Simulation summary

When NaRbZnS2 (P3m1) is calculated with r2SCAN0, the calculated smallest direct gap is 3.003 eV.

When Cd2K2OSe2 (No. 12) (under biaxial strain of -3% in the (010) plane) is calculated with HSE06, the volume is 24.7 Å³/atom.